Computed values

When a neutral Ca vacancy in CaAlB3O7 (Cmme) (48-atom cell, from the pure elements) is calculated with r²SCAN, the defect formation enthalpy ΔHf is 11.30 eV. When the tetragonal MnRh₂Sb (100) surface (thickness t = 6.1 Å) is calculated with r²SCAN+rVV10, the D(E) averaged from about 0.2 eV below to about 0.2 eV above EF is 0.609 states/eV per atom, the degree of spin polarisation around EF is 10.30 % and the largest on-site spin moment is 4.404 μ_B. We ran BEEF-vdW on a free-standing 2D crystal of rhombohedral BaPb₂C₂O₆F₂ (R-3m) (2 layers thick) and found that its calculated band gap is 3.58 eV. When rhombohedral FrICl₂ (R-3m) is calculated with SG4 (remark: without LO-TO splitting), the highest optical phonon frequency at Γ is 264 cm⁻¹.